Calculations on silver gallium telluride [I-42d] with Meep, on r2SCAN with the gap of HSE06 yield a wire-grid ER (365 nm) of 16.2 dB and a transmittance of the wire-grid polarizer at 365 nm of 73 %.

With Meep, on r2SCAN, we obtain for tantalum ditelluride [P63mc] a wire-grid ER (365 nm) of 28.0 dB and a transmittance of the wire-grid polarizer at 365 nm of 63 %.